r2SCAN with semicore states gives a Zn atom (bonded to 4 O at 1.96 to 2.04 Å) in InGaZnO₄ (amorphous, low density, 5.53 g/cm³) (defect-free, quenched sample 4) (remark: such values missed their lab check; a learned potential made the glass) a quadrupole coupling C_Q of ⁶⁷Zn of -11.6 MHz.